Simulation summary

Crystal & Space group & Case & Method & Result \\
\hline
monoclinic ReWS2Se2 & No. 8 & - & rVV10 & DOS within ~0.2 eV of EF 0.445 states/eV per atom \\
tetragonal V2In & No. 139 & +3% strain along [001], no Poisson relaxation & r2SCAN+rVV10 & DOS within ~0.2 eV of EF 0.636 states/eV per atom; average vF 3.851 10⁵ m/s; Drude ħω_p (rms average over x, y and z) 4.174 eV; in-plane Drude plasma frequency 4.909 eV; c-axis Drude plasma frequency 2.019 eV; ρ0λ averaged over transport directions 12.48 10⁻¹⁶ Ω m² \\